Simulation summary

1. Co₄CuSe₈ [#216], biaxially strained by +0.5% in the (111) plane: GAM cell volume per atom 20.4 Å3/atom
2. WSnSeS₃, two-dimensional crystal: PBEsol formation energy -0.32 eV/atom
3. MgMnSe₂ [#123], pressure: 10 GPa: r2SCAN+SOC (remark: not the ground state) density of states within about 0.4 eV of the Fermi energy 0.173 states/eV per atom, max. atomic spin moment m_s 4.308 μB, max. abs. orbital moment on a single atom 0.009 μB
4. Ga₅N₂P₂Sb [#160]: r2SCAN a 3.673 angstrom, c lattice constant 46.39 angstrom, volumetric mass density 5.151 g/cm3, average nearest-neighbor distance 2.157 angstrom
5. BaSrLaTaO6 [Cm], +3% uniaxial strain along [001]: PBEsol E_strained − E_unstrained 7.068 meV atom⁻¹, uniaxial normal stress (compression negative) 5.063 GPa
6. EuAgTeF [P4/nmm]: B3PW91 net magnetization 1.75 μB/atom
7. MoCo₃B₂ [#191], lattice parameters set to NbCo₃B₂ values: HSE06 DOS spin polarization near E_F -22.68 %, max. atomic spin moment m_s 1.472 μB
8. GaAl₃SbAs₃ [#156], (0001) plane strained biaxially by +2.4%, remaining dimensions unchanged: GFN1-xTB (tight binding) E_strained − E_unstrained 11.71 meV atom⁻¹, mean biaxial stress (tension positive) 3.172 GPa
9. MgHgZn2TeSe3 [P1]: HSE12s theoretical band gap 1.83 eV
10. K₂AgAuSe₂ [#12], lattice parameters set to K₂AgAuS₂ values: PBEsol direction-averaged hole mass m_h (harmonic mean) 0.663 m0, Voigt–Reuss–Hill shear modulus 10.04 GPa, VRH Young's modulus 26.90 GPa, ν (Hill average) 0.339, longitudinal wave speed c_L in a polycrystal 2.688 km s⁻¹
11. Rb2O8IBr [I-4m2], at 5 GPa: HSE06 cell volume per atom 16.8 Å3/atom
12. ZrTaV4 [I-4m2]: r2SCAN cell volume per atom 15.7 Å3/atom
13. stannite Cu₂ZnSiTe₄ [#121], biaxially strained by +0.8% in the (001) plane: optB88-vdW E_strained − E_unstrained 0.723 meV atom⁻¹, mean biaxial stress (tension positive) 0.510 GPa
14. HfW₂S₈ [#164]: rev-vdW-DF2 direction-averaged hole mass m_h (harmonic mean) 0.727 m0
15. Fe₂NiSn [#123]: r2SCAN cell volume per atom 13.6 Å3/atom
16. C₄Cl₆ [#12], pressure: 1.5 GPa: r2SCAN+D3(BJ) theoretical band gap 4.08 eV